{"formula": "PbCdF4", "sg": "P4/mmm", "xc": "DFT-r2SCAN", "calculated band gap [eV]": 3.60}
{"formula": "RaTeI", "sg": "P2_1/c", "xc": "DFT-HSE06", "calculated band gap [eV]": 1.45}
{"formula": "K5P3S8", "sg": "P1", "xc": "HSE06+D3", "calculated band gap [eV]": 3.78}
{"formula": "Mo2Cu3Ga8", "sg": "I-43d", "xc": "DFT-r2SCAN", "calculated band gap [eV]": 0.00}
{"formula": "Rb2CdSiTe4", "sg": "I-42m", "xc": "DFT-HSE06", "calculated band gap [eV]": 1.87}
{"formula": "ZrBe2Ge2", "sg": "I4/mmm", "xc": "DFT-PBE", "calculated band gap [eV]": 0.00}
{"formula": "IrTe3", "sg": "R-3c", "xc": "DFT-HSE06", "calculated band gap [eV]": 0.00}
{"formula": "Cs2AlBS4", "sg": "C2", "xc": "DD-r2SCANH with spin-orbit coupling", "calculated band gap [eV]": 5.64}
{"formula": "CdZnSi2As4", "sg": "I-4", "xc": "DD-RSH-CAM with spin-orbit coupling", "calculated band gap [eV]": 1.79}
{"formula": "K2MoO3S", "sg": "C2/m", "xc": "DFT-HSE06", "calculated band gap [eV]": 3.99}
{"formula": "Bi2MgHfO6", "sg": "P2_1/c", "xc": "DFT-HSE06", "calculated band gap [eV]": 4.09}
{"formula": "tetragonal silicon disulfide", "sg": "I-42d", "case": "start: r²SCAN", "xc": "GW (G0W0@r2SCAN)", "calculated band gap [eV]": 4.49}
{"formula": "NaIn2GaF6", "sg": "Fm-3m", "xc": "DD-RSH-CAM with spin-orbit coupling", "calculated band gap [eV]": 5.19}
{"formula": "chalcopyrite ZnSiAs2", "sg": "I-42d", "xc": "GW (G0W0@r2SCAN)", "calculated band gap [eV]": 1.93, "experimental value": "band gap 1.7 eV (chalcopyrite, 300 K, direct)"}
{"formula": "Bi4SnTe7", "sg": "P-3m1", "xc": "DFT-HSE06", "calculated band gap [eV]": 0.81}
{"formula": "PdCuAuZn", "sg": "Pmmm", "xc": "DFT-PBEsol", "calculated band gap [eV]": 0.00}
{"formula": "Al9BAsN9", "sg": "P3m1", "xc": "DFT-HSE06", "calculated band gap [eV]": 1.38}
{"formula": "Na2BaMgBi2", "sg": "Pmc2_1", "xc": "DFT-HSE06", "calculated band gap [eV]": 0.71}
{"formula": "Heusler Ru2TiSn", "xc": "DFT-HSE06", "calculated band gap [eV]": 0.67}
{"formula": "Th2NbN3", "sg": "Immm", "xc": "r2SCAN+rVV10", "calculated band gap [eV]": 0.00}
{"formula": "HfTiMo", "sg": "Imma", "xc": "DFT-r2SCAN", "calculated band gap [eV]": 0.00}
{"formula": "Li2TiWO6", "sg": "R3", "xc": "DFT-HSE06", "calculated band gap [eV]": 5.31}
{"formula": "lanthanum oxyfluoride (LaOF)", "sg": "F-43m", "xc": "DD-r2SCANH with spin-orbit coupling", "calculated band gap [eV]": 7.94}
{"formula": "Zn2MoO4F2", "sg": "C2", "xc": "r2SCAN+rVV10", "calculated band gap [eV]": 3.04}